DFT results

ZnCd3O8 in R-3 by HSE06 => calculated band gap 3.4 eV
monoclinic VSrSbO₆ in Cm by GW (G₀W₀@HSE06) => calculated band gap 4.4 eV
tetragonal intermetallic CoCu₈ in I4/mmm by HSE12s => calculated band gap 0.0 eV
β-diniobium carbide (101̄0) surface, slab thickness = 10.9 Å by r2SCAN+SOC => calculated band gap 0.0 eV; vs expt.: bulk NbC0.5 (alloy, orthorhombic): band gap = 0 eV (a metal, no gap)
tetragonal intermetallic W₄Mn (100) surface in I4/m, slab thickness = 10.3 Å by HSE06 => calculated band gap 0.0 eV
TiPt5 in Cmmm, (100) surface, 9.7 Å film by HSE06 => calculated band gap 0.0 eV
monoclinic intermetallic Ag₂Al in C2/c by LDA => calculated band gap 0.0 eV
monoclinic Sb₂AsSe₂ in C2/m, sheet, 2-layer slab by HSE12s+SOC => calculated band gap 0.8 eV
Bi3InSb2Te9 in Cm by LDA => calculated band gap 0.2 eV
monoclinic OsBiSe (osmium bismuth selenide) in P2₁/c by TPSS => calculated band gap 0.6 eV
trigonal YSiTe₃ in P3̄1m, sheet, 2-layer slab by v2-sregTM => calculated band gap 1.1 eV
tetragonal Ag₂KSbSe₄ (100) surface in I4̄2m, slab thickness = 17.5 Å by HSE06 (remark: doubtful: the cells may differ in a second way, such as a distortion that only some of them made, so their differences needn't come from the stated change) => calculated band gap 1.4 eV
hexagonal intermetallic BaZnGa in P6₃/mmc by PBEsol => calculated band gap 0.0 eV
orthorhombic Sn₄PtIrCaSr in Amm2 by PBEsol => calculated band gap 0.0 eV
intermetallic BaCaZn, (110) film, ~11 Å thick, outermost Ba replaced by La by PBEsol => calculated band gap 0.0 eV
Y3ScRh4Te4 in P-43m by HSEsol => calculated band gap 1.0 eV